Computed values

According to HSE06 hybrid DFT, MgTi8O16 in P1, No. 1 has an electronic permittivity of 5.60, a refractive index of 2.37, a birefringence of 0.181, a reflectance below the gap of 0.165 and an electronic polarisability of 39.8 Å³ per formula unit.

At the r2SCAN meta-GGA level, K3(SeO4)F in I4/mcm, No. 140 shows a highest phonon frequency of 918 cm-1, a highest longitudinal phonon frequency at gamma of 918 cm-1, a mean phonon frequency of 280 cm-1, a Debye temperature of the mean phonon frequency of 538 K, a widest phonon gap of 419 cm-1 and a zero point energy of 52.2 meV/atom.